Simulation summary

r2SCAN meta-GGA run on SrIn2 (P63/mmc, no. 194) finished: density = 5.90 g/cm³, energy above competing phases = -103 meV/atom, cohesive energy = 2.82 eV/atom, states at Fermi level = 0.11 per eV per atom
r2SCAN meta-GGA run on NbF3 (Ibam) finished: density = 3.58 g/cm³, cohesive energy = 5.22 eV/atom [measured: NbF3 (Pm-3m): density 4.02 g/cm³]
r²SCAN+D4 run on HfPtGe (Pnma, no. 62) finished: density = 14.80 g/cm³, energy above competing phases = 93 meV/atom, states at Fermi level = 0.05 per eV per atom
r²SCAN+rVV10 run on ZrRuP2 (Pnma, no. 62) finished: density = 6.14 g/cm³, energy above competing phases = 254 meV/atom, cohesive energy = 5.81 eV/atom, states at Fermi level = 0.16 per eV per atom